Computed values

Calculations on Sc3Mg7N2 (P-3m1) with DFT-r2SCAN yield a ΔEf of -0.72 eV/atom.

With r²SCAN+rVV10, we obtain for LiGaGeSi4As2 (P3m1) a net spin moment of 0.00 μB/atom.